First-principles data

We ran r2SCAN on Pt2PdSb2 (R-3m) (-1% uniaxial deformation along [1-100]) and found that its density of states within about 0.2 eV of the Fermi level is 0.355 states/eV per atom, its energy relative to the unstrained cell is 0.404 meV/atom and its uniaxial stress, positive in tension is -0.669 GPa.

We ran PBEsol on NiTaSi (F-43m) and found that its density of states within about 0.2 eV of the Fermi level is 0.736 states/eV per atom, its mean Fermi velocity is 3.846 10⁵ m/s, its shear modulus (Hill average) is 79.31 GPa, its Young's modulus (Hill average) is 210.5 GPa, its elastic constant C11 is 305.2 GPa and its elastic constant C12 is 151.4 GPa.

We ran HSE06 on InCuAuHf (F-43m) (cell parameters taken from HfPdCuIn) and found that its density of states within about 0.2 eV of the Fermi level is 0.274 states/eV per atom and its mean Fermi velocity is 8.538 10⁵ m/s.

We ran HISS on dizirconium silicide (I4/mcm) and found that its density of states within about 0.2 eV of the Fermi level is 0.356 states/eV per atom.

When Pt3Nb (Pm-3m) is calculated with r2SCAN, the density of states within about 0.2 eV of the Fermi level is 1.291 states/eV per atom and the mean Fermi velocity is 2.614 10⁵ m/s.

When Mo2VB2 (P4/mbm) is calculated with LDA, the density of states within about 0.2 eV of the Fermi level is 0.524 states/eV per atom.

When CrCo2Al (Fm-3m) is calculated with PBEsol, the density of states within about 0.2 eV of the Fermi level is 0.988 states/eV per atom, the mean Fermi velocity is 1.268 10⁵ m/s, the spin polarisation near the Fermi level is 99.48 % and the largest spin moment on one atom is 1.461 μB.

We ran r2SCAN+rVV10 on LiBa2TiO6 (Fm-3m) (remark: doubtful: a missing or small moment may come from starting with too little spin, or none) and found that its density of states within about 0.2 eV of the Fermi level is 1.321 states/eV per atom and its largest spin moment on one atom is 0.000 μB.

When Rh2Ir (I4/mmm) is calculated with PBEsol, the density of states within about 0.2 eV of the Fermi level is 1.112 states/eV per atom, the mean Fermi velocity is 5.568 10⁵ m/s, the Drude plasma energy (mean over directions) is 9.315 eV, the Drude plasma energy (in the basal plane) is 9.594 eV, the Drude plasma energy (along c) is 8.732 eV and the resistivity times mean free path, ρλ (mean over directions) is 3.913 10⁻¹⁶ Ω m².

We ran optB88-vdW on SnHfZr (P4/nmm) and found that its density of states within about 0.2 eV of the Fermi level is 0.750 states/eV per atom.

When Pd5Ge (C2/m) (cell parameters taken from Ni5Ge) is calculated with r2SCAN, the density of states within about 0.2 eV of the Fermi level is 0.521 states/eV per atom.

When EuMn2Bi2 (P-3m1) is calculated with HSE12s (remark: not the ground state), the density of states within about 0.2 eV of the Fermi level is 0.019 states/eV per atom, the shear modulus (Hill average) is 23.50 GPa, the Young's modulus (Hill average) is 58.54 GPa, the elastic constant C11 is 73.47 GPa, the elastic constant C12 is 25.79 GPa and the elastic constant C13 is 21.29 GPa.